DFT results

* the aqueous reaction H2O2 + In(OH)2(PH2)(H2O) → H2O + In(OH)2(OPH2)(H2O), undissociated molecules at 1 mol/L in pure water, no explicit solvent: LC-ωPBE-D3(BJ)/SMD//B3LYP-D4 (remark: checked against only a few measurements) Gibbs energy of reaction at 25 °C -300.1 kJ/mol
* CCHCH2CHC* → CCHCHCHC* + H* on Ir(111): rev-vdW-DF2 C-H distance in the transition state (breaking bond) 1.50 Å, magnitude of the transition state's imaginary frequency (rigid slab) 1330 cm-1, net Bader charge on the adsorbate in the transition state -0.63 e, zero-point correction to the forward barrier -0.19 eV
* wurtzite AlN with Dy on 4.17% of the cation sites, stress-free, one quasi-random Al46Dy2N48 cell: r2SCAN+rVV10 (remark: this method missed its lab check) optical permittivity perpendicular to c 4.34, optical permittivity along c 4.52
* Au, cell and coordinates from the r²SCAN meta-GGA: PBEsol + Boltzmann transport with a constant mean free path (remark: not checked against measurements) transverse orbital magnetoresistance Δρ/ρ (averaged over three axes, with field times mean free path at 100 T nm) 0.042 %, transverse orbital magnetoresistance Δρ/ρ (averaged over three axes, with field times mean free path at 1000 T nm) 2.7 %, longitudinal orbital magnetoresistance Δρ/ρ (averaged over three axes, with field times mean free path at 100 T nm) 0.084 %, longitudinal orbital magnetoresistance Δρ/ρ (averaged over three axes, with field times mean free path at 1000 T nm) 5.4 %
* non-crystalline In–Ga–Zn oxide with [In]:[Ga]:[Zn] = 3:1:2, Ga atom (neighbours O at 1.81, 1.83, 1.86 and 1.94 Å; nearest metal In at 2.98 Å; 5.4 Å from the defect) at an O vacancy holding one H (charge 0; as H on metal; the missing O was bonded to 3 In; nearest metals In at 2.0 Å, In at 2.2 Å, In at 2.4 Å, Zn at 3.4 Å and Zn at 3.5 Å): HSE06 on r2SCAN geometries (remark: a learned potential made the glass; it may ionize in a larger cell; this form is never the stable one in HSE06) net s spin on the atom (in its PAW sphere) 0.006 electrons, net p spin on the atom (in its PAW sphere) 0.004 electrons, net d spin on the atom (in its PAW sphere) 0.001 electrons
* gas-phase ion-pair production with cation rearrangement (e⁻ + AuCl(N2) → Au(N2)⁺ + Cl⁻ + e⁻): PBE0-D3(BJ)//ωB97X-D3(BJ) (remark: not checked against measurements) thermochemical threshold energy at 0 K 8.76 eV
* β-Si3N4(0001) with 6.0 Cl and 6.0 NH per nm², surface Si atom (bonded to 3 N and Cl; 1.8 Å below the surface's top heavy atom; one of 9 alike): r2SCAN on r2SCAN+rVV10 geometries Bader charge of Si (ground state) 3.05 e, Bader charge of Si (with the core hole, counting its charge) 2.93 e
* a free-standing (011) film of 8 cation layers cut from polar orthorhombic (Pca21) Hf0.5Zr0.5O2, polar axis c, Hf and Zr in alternate planes, at -1.5% biaxial strain, bare, faces named by its polarization as cut: PBEsol on r2SCAN+rVV10 geometries (remark: not checked against measurements) energy of the equally strained crystal that it was cut from relative to the bulk monoclinic (P21/c) phase without strain 69.8 meV per cation
* gas-phase reaction ZnCl2(PH3) → ZnCl2 + PH3: a collision-limit estimate on PBE0-D3(BJ) (remark: not checked against measurements) log10 of an upper bound on the high-pressure rate constant in s⁻¹ (200 °C) 10.6, log10 of an upper bound on the high-pressure rate constant in s⁻¹ (300 °C) 11.4, log10 of an upper bound on the high-pressure rate constant in s⁻¹ (400 °C) 12.0
* CH3NC(CH3)NCH* dissociation to CH2NC(CH3)NCH* + H* on the CoAl(110) surface exposing both Al and Co: r2SCAN+rVV10//rev-vdW-DF2 (remark: not checked against measurements; the slab's lower magnetic state isn't used) reaction energy (each species adsorbed separately) -0.35 eV
* helium–aluminum neutral-atom pair in isolation, lowest-energy electronic state found: scalar-relativistic r2SCAN energy of the next electron configuration found above the lowest (0.35 Å apart) 0.75 eV, energy of the next electron configuration found above the lowest (0.4 Å apart) 0.27 eV, energy of the next electron configuration found above the lowest (0.45 Å apart) 0.26 eV, energy of the next electron configuration found above the lowest (0.5 Å apart) 0.66 eV, energy of the next electron configuration found above the lowest (2.2 Å apart) 0.81 eV, energy of the next electron configuration found above the lowest (2.4 Å apart) 0.55 eV
* near-interface Si vacancy in a pseudomorphic Si0.5Ge0.5/Si(001) heterostructure, 3.4 Å deep on the Si side of interface 1, 4 Si bonds at the site: DFT-HSE06 (remark: one site in one model; the defect moves or rebonds away from this site; this method missed its lab check) transition level above valence band of Si0.5Ge0.5 (0/-1) 0.23 eV, transition level below conduction band of Si0.5Ge0.5 (0/-1) 0.51 eV, transition level above valence band of Si (0/-1) 0.74 eV, transition level below conduction band of Si (0/-1) 0.39 eV, transition level above valence band of Si0.5Ge0.5 (-1/-2) 0.34 eV, transition level below conduction band of Si0.5Ge0.5 (-1/-2) 0.40 eV
* Wulff shape of θ (C2/m) Al2O3, with water at a chemical potential of -1.5 eV from a free molecule's energy at 0 K, built from the faces (-201), (001), (010), (100): r2SCAN+rVV10 (remark: not checked against measurements) area share of the (100) faces 42 %, area share of the (001) faces 33 %, area share of the (-201) faces 5 %, area share of the (010) faces 20 %
* α-cristobalite SiO2(101) with 4.9 Si-H per nm², reaction Si-H* + aniline → Si-NHPh* + H2, 1.63 nm² cell: optB88-vdW//r2SCAN+rVV10 (remark: r2SCAN+rVV10 missed its lab check on barriers) activation barrier (from the adsorbed state) 1.95 eV, transition-state energy (relative to the separated reactants) 1.37 eV
* Pca2₁ ZrO2, (111)-oriented layer strained biaxially by -2%, whole-crystal polarization flip where former spacer layers turn polar and former polar layers turn into spacers: HSE06 on r2SCAN+rVV10 geometries (remark: not checked against measurements) switching barrier 28.7 meV per formula unit
* m-phase (P21/c) HfO2 containing 6.25 at.% Al on a cation basis and compensating V_O on 1.56% of the O sites, with Al successively filling adjacent cation planes parallel to (001) of the polar phase, no applied stress or strain, modeled with a Hf30Al2O63 cell: DFT-HSE06 mean static permittivity (at fixed strain) 16.9, lowest principal static permittivity (at fixed strain) 14.6, middle principal static permittivity (at fixed strain) 17.1, highest principal static permittivity (at fixed strain) 18.8